{"compound": "copper zinc arsenide (CuZnAs)", "space_group": "Cmc2_1, #36", "system": "S_As defect, 1/8 substitution", "method": "DFT (PBEsol)", "remark": "doubtful: this method may have relaxed the cell to another structure than the given one", "DOS within ~0.4 eV of E_F [states/eV per atom]": 0.173}
{"compound": "hafnium zirconium titanium nitride (HfZr2Ti5N8)", "space_group": "R3m, #160", "system": "O_N defect (site 6 of 8), 4.17% O doping", "method": "DFT (PBEsol)", "DOS within ~0.4 eV of E_F [states/eV per atom]": 0.386}